DFT results

| Compound | Space group | System | Theory | Result |
|---|---|---|---|---|
| cristobalite SiO2 | #92 | Au replacing Si, 25% Au-doped | GGA-PBEsol | cell spin magnetic moment 1 Bohr magnetons; max. atomic spin moment ms 0.206 Bohr magnetons |
| HgCdMg2Te4 | #156 | (11-20) surface, slab thickness = 11.4 Å | GGA-PBEsol | EA 3.93 eV |
| GaIn3P3Sb | #38 | - | SevenNet-0 (machine-learned potential) | formation enthalpy -0.19 eV per atom |
| Au3K3As2 | #166 | neutral Au antisite on the As site, simulation box of 32 atoms | GGA-PBEsol | theoretical maximum gap around the Fermi energy 0.426 eV; theoretical HOMO-LUMO gap 0.426 eV |